Computed values

* Ta3B2 in P4/mbm, tetragonal: LDA density of states within about 0.4 eV of the Fermi level 0.289 states/eV per atom
* wurtzite MgTe in P63mc, hexagonal, (10-10)-oriented surface, 16.0 Å slab: LDA electron affinity 3.97 eV